Simulation summary

With r2SCAN, we obtain for Cr₃RuN (Pm-3m) a net moment of 0.00 μB per atom.